Calculated properties

HSE06 gives Sc substituting for Zr (Sc_{Zr}) in a sheet of Hf2ZrS4Se2 (1 in 4) a calculated widest gap in the density of states around E_F of 1.783 eV and a calculated ε(lowest unoccupied) − ε(highest occupied) of 0.000 eV.

r2SCAN predicts that the (110) surface of Sr3YZn4 in P4/mmm (5.3 Å film) has a mean nearest-neighbour distance of 2.966 Å, a slab thickness d between the centres of the outermost atoms of 4.364 Å and a smallest interatomic separation of 2.649 Å.

PBEsol gives a BaAl2Sn2(100) slab in I4/mmm (4.7 Å film) (remark: doubtful) a mean density of states in a window of roughly ±0.2 eV centred on E_F of 0.456 states/eV per atom.

r2SCAN predicts that a β-Ni2P2O7(110) slab (5.0 Å film) (remark: not the ground state) has a total magnetic moment per atom of 0.36 μB/atom.

PBEsol predicts that FrPbBi in Imm2 (remark: without LO-TO splitting) has a highest-frequency Γ mode without LO–TO splitting of 105 cm-1.

SOGGA gives Cd substituting for Ga (Cd_{Ga}) in Ga2Ti2O7 in P2_1/c (1 in 8) a total spin magnetic moment of the cell of 0.999 μ_B and a maximum local spin moment of 0.532 μ_B.

PBEsol gives Sc4NiPt3Pd4Zn2Cd2 in Fmm2 a volume of 15.8 Å3/atom.

PBEsol gives a La2PtAl6Si4(10-11) slab in R-3m (3.6 Å film) a surface formation energy of 1.26 J/m2.

HSE06 gives K2MnI3Cl3 in Fmm2 (remark: doubtful: the cell and its end members may not have kept one structure) a mixing energy relative to K2MnCl6 and K2MnI6 in the Fm-3m structure of 13.30 meV/atom.

r2SCAN+rVV10 gives an atomically thin sheet of MnNiSTe in R3m (1 layer) (remark: doubtful) a workfunction of 4.88 eV.

PBEsol gives a D019 WIr3(10-11) slab (6.4 Å film) (remark: doubtful) a mean density of states in a window of roughly ±0.2 eV centred on E_F of 0.918 states/eV per atom.

PBEsol+DMFT gives Mg substituting for Pt in L10 CoPt in P4/mmm (1 in 16) a highest long-lived on-site d-electron moment in the paramagnetic (PM) phase of 1.400 μ_B and a max. instantaneous d moment of 1.844 μ_B.

SOGGA gives Ag substituting for Pt (Ag_{Pt}) in PtAu2Cu4 in I4/mmm (1 in 4) a mean density of states in a window of roughly ±0.4 eV centred on E_F of 0.331 states/eV per atom.

r2SCAN gives CsVCl6 in F-43m (remark: doubtful) a directional harmonic mean hole mass ⟨1/m_h*⟩⁻¹ of 2.382 m_e.

rMS-RPBEl predicts that Ga substituting for Pt (Ga_{Pt}) (site 2 of 5) in Pt5Cu7 in P3m1 (20% Ga) has a mean density of states in a window of roughly ±0.4 eV centred on E_F of 0.474 states/eV per atom.

SCAN+rVV10 gives a neutral Ba vacancy (V_{Ba}) in Ba2RuH6 in Fm-3m (36-atom cell, from the pure elements) a defect formation enthalpy ΔH_f of 6.30 eV.